| Crystal | Space group | Case | Functional | Calculated band gap [eV] |
|---|---|---|---|---|
| CsKTl2F6 | F-43m | - | DFT (PBE) | 1.9 |
| monoclinic Ge1 O4 Sn2 Zn1 | Pm, #6 | free-standing 2D crystal, 1-layer-thick film | HSE06@PBE | 3.3 |